First-principles data

Task: estimate the r²SCAN+SOC result for TaRu3Ge2 (space group P4/mmm).
Answer: near-Fermi-level density of states (DOS, window half-width ≈ 0.2 eV) 0.533 states/eV per atom

Task: estimate the AM05 result for the (110) surface plane of MgRuRhSi (space group F-43m, No. 216) (12.6 Å thick) (remark: doubtful: it includes the strain energy of another functional's geometry).
Answer: E_surf 2.10 J m⁻²

Task: estimate the r²SCAN result for substitutional rubidium on the strontium site in cubic perovskite SrSiO3 (1 of 8 replaced).
Answer: lattice parameter a 3.667 Å, doped-site bond distance d_avg, averaged over the 12 nearest neighbours 2.646 Å and relative variation of the volume per atom 0.749 %

Q: What does PBEsol give for a neutral boron-site vacancy in Pd6B (space group C2/c, No. 15) (42-atom host supercell)?
A: The near-Fermi-level density of states (DOS, window half-width ≈ 0.4 eV) is 1.133 states/eV per atom.

Task: estimate the r²SCAN result for Ni substituting for Co in Mg2FeCo3 (space group R-3m) (1 in 12).
Answer: near-Fermi-level density of states (DOS, window half-width ≈ 0.4 eV) 0.666 states/eV per atom, spin polarisation near the Fermi level -52.09 %, net spin magnetisation per cell 27.39 μB and largest local magnetic moment (spin contribution) 2.703 μB

Task: estimate the PBEsol result for a neutral yttrium-site vacancy in YInSe2 (space group R3m, No. 160) (supercell size: 28 atoms, reference: pure elements).
Answer: formation enthalpy 4.33 eV

Q: What does PBEsol+DMFT give for the (10-10) surface plane of Mo2CrRuN4 (space group P-3m1, No. 164) (4.9 Å thick)?
A: The largest paramagnetic-state d-shell local moment at long times is 0.381 μB, the largest equal-time local magnetic moment of any d shell is 1.902 μB and the quasiparticle mass enhancement is 1.311.

Task: estimate the PBEsol result for KMnSb (space group P4/nmm, No. 129) (remark: not the ground state).
Answer: enthalpy of formation -0.05 eV atom⁻¹